Within DFT-PBE, Fe5 Ge2 Sn2 V1 (No. 8) is found to have an average distance from the V site to its 11 nearest neighbors of 2.623 Å.